the dissociation of cyclo[CH2CH2CHCHCH]* into CpH* and H* on the Rh(211) surface was studied in RPBE//rev-vdW-DF2, where its activation barrier from the adsorbed reactant equals 0.36 eV.
Within optB88-vdW//rev-vdW-DF2, the reaction Al(acac)(CH3)2* → Al(acac)(CH3)* + CH3* on Mo(111) (acac: acetylacetonate) (remark: the same calculation in rev-vdW-DF2 missed its lab check) is found to have an activation barrier from the adsorbed reactant of 0.55 eV and an energy of the transition state relative to the gas-phase reactant of -2.40 eV.
Within RPBE//rev-vdW-DF2, *Al(CH3)2F → *Al(CH3)2 + *F on Al3Ti(110) (Al-terminated) (remark: further bonds break past the saddle) is found to have an activation barrier from the adsorbed reactant of 0.62 eV and an energy of the transition state relative to the gas-phase reactant of 0.05 eV.
Within r2SCAN+rVV10//rev-vdW-DF2, surface decomposition of SiF2N(CH3)2* to SiFN(CH3)2* + F* on the Si termination of tetragonal-phase WSi2(112) (remark: the same calculation in rev-vdW-DF2 missed its lab check) is found to have an activation barrier from the adsorbed reactant of 0.79 eV.